{"compound": "otherwise clean In0.5Ga0.5P(110)", "system": "reaction CH3* + H* → CH4(g) (recombinative desorption) at two bonded surface atoms (Ga-CH3 and P-H), 1.36 nm² cell", "method": "r2SCAN+rVV10", "remark": "one random arrangement of the alloy", "Bader charge on the reacting P atom in the transition state [e]": -0.74, "Bader charge on the reacting Ga atom in the transition state [e]": 0.98, "Bader charge on the reacting H atom in the transition state [e]": 0.05, "Bader charge on the reacting C atom in the transition state [e]": -0.41}
{"compound": "clean GaSb (110) facet", "system": "reaction P (adatom) + Sb (top layer) → P (top layer) + Sb (adatom) (an adatom's exchange into the top layer), 1.58 nm² cell", "method": "r2SCAN+rVV10", "Bader charge on the reacting P atom in the transition state [e]": -0.85, "Bader charge on the reacting Sb atom in the transition state [e]": 0.03}